Calculated properties

* adsorbed CF3COOH on β-Si3N4(0001) terminated with 6.0 F plus 6.0 NH per nm², associative (non-dissociative) adsorption at 0.67 nm⁻²: ωB97M-V//r²SCAN+rVV10 (remark: not checked against measurements) adsorption energy E_ads (negative = exothermic) -0.63 eV
* aqueous conversion of [Ta(H2PO4)2(OH)3(H2O)] (octahedral, singlet, ligand bound by 2 phosphoryl O, protonated at phosphoryl O ×4) to [Ta(H2PO4)2(OH)3] (octahedral, singlet, ligand bound by 3 phosphoryl O, protonated at phosphoryl O ×4), balanced by liquid water; ligand, in any protonation state: phosphate: ωB97M-V/SMD//B3LYP-D4 with no outer waters (remark: not checked against measurements) standard Gibbs free energy change at 25 °C 21.2 kJ/mol
* amorphous InGaZnO4 of low density (5.53 g/cm³), O atom (bonded to 1 In, 2 Ga and 1 Zn; 3.19 Å from the defect) at an O vacancy holding one H (charge -1; as H on metal; the missing O was bonded to 1 Ga and 3 Zn; nearest metals Zn at 2.0 Å, Ga at 2.2 Å, Zn at 2.5 Å, Zn at 2.5 Å and Zn at 2.7 Å): LAK on r²SCAN geometries (remark: such values missed their lab check; a learned potential made the glass; it may ionize in a larger cell; metals trap two of the electrons, and in HSE06 such forms are almost never as stable as charge +1) ¹⁷O NMR quadrupolar coupling parameter C_Q -2.02 MHz
* wurtzite gallium nitride (#186), nearest-neighbor Li(Ga)–Va(N) pair, net magnetization 0 μB (q = +1), 1 μB (q = 0): DFT-HSE06 (remark: one charge is never the lowest (negative U); such barriers missed their lab check, and real ones can be far lower) classical electron capture barrier at charge +1 from the configuration coordinate diagram 0.15 eV, Marcus barrier for electron capture in charge state +1 0.17 eV, height of the crossing point above the initial-state minimum in the configuration coordinate diagram, hole capture at q = 0 0.07 eV, ΔE_b for h⁺ capture (Marcus), initial charge state 0 0.04 eV
* N at the Ir(111)/TiN(111) coincidence interface with Ti-terminated TiN, one solute per 1.02 nm² of interface, lattice-matched at 16:13 surface cells with a 13.9° twist, mismatch strain of 0.8% and 0.8% taken up by TiN: RPBE (remark: not checked against measurements; an idealized interface, with no sites tried inside the TiN) E_seg at the most stable segregation site, relative to an interstitial site in bulk Ir (negative if bound) -2.42 eV
* a single Mo adatom on two layers of pseudomorphic W on Mo(110): DFT-PBEsol (remark: the same calculation in r2SCAN+rVV10 missed its lab check on metal adatoms; the added element's arrangement is assumed) adsorption energy referenced to the isolated gas-phase atom (negative if bound) -6.104 eV
* [Co(H2O)6]³⁺(aq) + CH2N5⁻(aq) ⇌ [Co(CH2N5)(H2O)5]²⁺(aq) + H2O, ligand, in any protonation state: 5-aminotetrazolate: LC-ωPBE-D3(BJ)/SMD//B3LYP-D4 with no outer waters (remark: the same calculation in ωB97M-V/SMD missed its lab check; the method's mean absolute error on like measurements is 8.8 log units; a ligand is largely a radical, so the oxidation state is only formal) base-10 logarithm of the binding constant K at 25 °C 26.8
* amorphous HfF4, reaction Hf* + 4 F* + Hhfac(g) → Hf vacancy + HfF3(hfac)(g) + HF(g) at a top Hf atom (originally bonded to 6 F), 1.39 nm² cell: r²SCAN+rVV10 (remark: this method missed its lab check on which materials etch; one site of one small amorphous model) ΔE_overall per atom removed 2.86 eV
* a-SiO2 (4.1 OH/nm²), MoF6 adsorbed on a full inhibitor layer of ethanol (bound by EtOH + OH* → C2H5O* + H2O; 3.4 per nm²), less one molecule per cell,, A = 1.45 nm², P = 10 Pa: transition-state theory on HSE06-D3(BJ)//r²SCAN+rVV10 (remark: not checked against measurements; one patch of a glass that a learned potential made; the slab has a lower form; with estimated vibrations) log10 of the equilibrium fractional coverage by the intact molecule at 400 °C, ignoring reactions -9.5
* wz-AlN:Mg,Hf with 12.5% Mg and 12.5% Hf as percentages of all cation sites, zero stress, one Al36Mg6Hf6N48 SQS supercell, best unconstrained minimum-energy path found for switching 48 f.u.: DFT-PBEsol (remark: not checked against measurements) polarization reversal barrier 63.1 meV per formula unit
* Cl(ads) on CoSi2(111) (Si termination, Co precoverage 2.7 nm⁻²), slab area 1.12 × 10⁻¹⁴ cm² per cell: rev-vdW-DF2 net Bader charge of the adsorbate -0.58 e, ΔΦ (after minus before adsorption) 0.28 eV, largest harmonic frequency of the adsorbed species 254 cm⁻¹
* aqueous cleavage of the Ge-S bond of Ge(OH)3-SGeH3 (a cluster model of sulfur-passivated germanium) by H3PO4, extra explicit waters: 3, etchant: 1 M, mechanism: associative, path: alternative to the lowest found: r²SCAN-D4/SMD//B3LYP-D4 (remark: this method missed its lab check) largest free energy barrier at 25 °C measured from the reactants or any preceding minimum 71.3 kJ/mol
* Mo(PF3)2/Mo3Si(110) (Si-terminated): rev-vdW-DF2 shortest Mo-Mo bond length at the adsorbate/surface interface 2.52 Å, closest Mo(ads)–Si(surf) contact 2.59 Å, r(Mo–P) within the adsorbate 2.35 Å, max. F-P bond length (adsorbate) 1.61 Å
* gas-phase dissociation Mo(iPrCp)2H → Mo(iPrCp)2 + H: B2GP-PLYP-D3(BJ)//ωB97X-D3(BJ) (remark: not checked against measurements) ΔE_diss(0 K) 2.70 eV
* CH2NH adsorbed on Rh(111): r²SCAN+rVV10//rev-vdW-DF2 (remark: the same calculation in rev-vdW-DF2 missed its lab check on binding energies; the slab's lower magnetic state isn't used) adsorption Gibbs free energy ΔG_ads(T, p) at T = 200 °C and p = 10 Pa, harmonic approximation -0.62 eV, adsorption Gibbs free energy ΔG_ads(T, p) at T = 300 °C and p = 10 Pa, harmonic approximation -0.35 eV, adsorption Gibbs free energy ΔG_ads(T, p) at T = 400 °C and p = 10 Pa, harmonic approximation -0.08 eV
* IrSi (Pnma), free-standing 0.55 nm thick (100) film, 6 atomic layers, both faces Si-terminated and cut 1.00 Å above the next Ir layer: PBEsol on rescaled r²SCAN geometries (remark: this method missed its lab check on elements' work functions) WF 5.20 eV
* Si(001) substrate with a SiO2 interfacial layer (IL) under Al2O3, interface 3, the second interface of SiO2 with Al2O3: DFT-HSE06 (remark: one small model of the interface; this method missed its lab check) valence band offset, E_V(a-SiO2) − E_V(a-Al2O3) -0.48 eV, conduction-band discontinuity ΔE_c, amorphous Al2O3 minus amorphous SiO2 -1.56 eV
* w-Al0.67Sc0.33N(0001) capacitor (Pt(111) electrodes, shorted, V = 0), 16 cation layers thick, ordered alloy with minority cations in zigzag chains, fcc Pt strained to match the film, abrupt interfaces, single domain: TASK on r²SCAN+rVV10 geometries (remark: the same calculation in HSE06 missed its lab check) electron barrier Φ_e at the interface with negative bound polarization charge 2.35 eV, electron Schottky barrier height with polarization pointing toward the interface 2.70 eV, p-type Schottky barrier with polarisation pointing away from the interface 1.60 eV, p-type SBH (polarization into the interface) 1.26 eV
* N adatom on Si-terminated PtSi(011) (b < a < c setting): optB88-vdW//rev-vdW-DF2 (remark: the same calculation in rev-vdW-DF2 missed its lab check; the surface itself rearranges) reaction energy of formation from gaseous NH3 and gaseous H2 1.38 eV
* P at a subsurface interstitial site of Si-terminated tetragonal MoSi2(112), areal phosphorus concentration 1.2 nm⁻², lowest-energy configuration with the atom 2.15–4.3 Å below the surface: RPBE on rescaled rev-vdW-DF2 geometries (remark: the same calculation in rev-vdW-DF2 missed its lab check on pure metals; metastable, as a structure with a displaced host atom lies over 1 eV lower) absorption energy of P relative to PH3(g) − 3/2 H2(g) (negative = exothermic) 5.12 eV, E − E(P on surface) 5.82 eV
* [FeCl5(H2O)]2- in aqueous media, octahedral, S = 5/2: B3LYP-D4/C-PCM with 12 explicit outer waters mean length of the Fe–Cl bonds 2.426 Å, mean bond length ⟨Fe–O_w⟩ 2.122 Å, count of donated hydrogen bonds to outer-sphere water 2, number of solute–outer water hydrogen bonds with the solute as acceptor 8
* diamond cubic Si (Fd-3m), Au on Si's site next to B on Si's site, charge 0, Cs but nearly C3v symmetry, local vibrational mode: the highest of 2: PBEsol at r²SCAN's lattice (remark: the ground state's spin is unsure; another spin is lower in r2SCAN) harmonic mode frequency ω (64-site supercell, Brillouin zone sampled at one point) 649 cm⁻¹
* gas-phase reaction Ga(OtBu)3 + NH3 → Ga(NH2)(OtBu)2 + tBuOH: transition-state theory on ωB97M(2)//PBE0-D3(BJ) (remark: not checked against measurements; the saddle lies below the separated products; the reactants first form a complex; the barrier from the reactants' complex may be much higher) decadic logarithm of the rate per molecule (s⁻¹) at T = 200 °C with 100 Pa of the co-reactant 4.1, decadic logarithm of the rate per molecule (s⁻¹) at T = 300 °C with 100 Pa of the co-reactant 3.8, decadic logarithm of the rate per molecule (s⁻¹) at T = 400 °C with 100 Pa of the co-reactant 3.6
* Al(CH3)3Cl/Al3Ta(110) (Al-terminated): rev-vdW-DF2 closest Cl(ads)–Al(surf) contact 2.32 Å, max. Al-C bond length (adsorbate) 2.02 Å, r(Al–Cl) within the adsorbate 2.46 Å